DFT results

Calculations on In5NaSe5S3 in Cm with r2SCAN+rVV10 yield a V/N of 28.6 A^3/atom.
Calculations on Zn3CdLa in Cmcm with r2SCAN yield a V/N of 20.9 A^3/atom.